compound; space group; method; result
Cu1 Li1 Ti4; Cmmm, orthorhombic; r2SCAN; density of states within about 0.4 eV of the Fermi level 0.732 states/eV per atom
ordered Sc2HfAl0.5In0.5C; I4/mmm, tetragonal; r2SCAN; "density of states within about 0.4 eV of the Fermi level 0.383 states/eV per atom; highest zone-centre vibration of the computed cell 574.3 cm⁻¹; energy of mixing from Sc2HfInC and Sc2HfAlC in the P4/mmm structure 1.160 meV/atom"
Mn1 Ni2 Pt1; C2/m, monoclinic; HSE06; "density of states within about 0.4 eV of the Fermi level 0.341 states/eV per atom; spin polarisation near the Fermi level -32.92 %; largest spin moment on one atom 4.223 μB"
Bi1 In2 O8 W1; Cmmm, orthorhombic; r2SCAN; density of states within about 0.4 eV of the Fermi level 0.107 states/eV per atom
N3 Nb3 P1 Ta1; Cm, monoclinic; PBEsol; "density of states within about 0.4 eV of the Fermi level 0.133 states/eV per atom; highest zone-centre vibration of the computed cell 547.3 cm⁻¹; energy of mixing from TaNb3P4 and TaNb3N4 in the Cm structure 186.4 meV/atom"
Co1 Rh1 Si4; P4/mmm, tetragonal; LDA; density of states within about 0.4 eV of the Fermi level 0.281 states/eV per atom
ZrNbWN3; P-3m1; optB86b-vdW; density of states within about 0.4 eV of the Fermi level 0.386 states/eV per atom
Fe1 Ga2 Rh3; P4/mmm, tetragonal; r2SCAN; "density of states within about 0.4 eV of the Fermi level 0.435 states/eV per atom; spin polarisation near the Fermi level -43.07 %; highest zone-centre vibration of the computed cell 264.1 cm⁻¹; largest spin moment on one atom 3.431 μB"
ordered Ta0.5Nb0.5Cr2C2N; Imm2, orthorhombic; LDA; density of states within about 0.4 eV of the Fermi level 0.384 states/eV per atom
Pd2Ge; P4/nmm; r²SCAN+SOC; density of states within about 0.4 eV of the Fermi level 0.199 states/eV per atom
Al1 C1 N1 Nb3; P-3m1, trigonal; WC; density of states within about 0.4 eV of the Fermi level 0.434 states/eV per atom
Zr2CP; P4/mmm; MS0; "density of states within about 0.4 eV of the Fermi level 0.298 states/eV per atom; energy of mixing from ZrC and ZrP in the Fm-3m structure 258.2 meV/atom"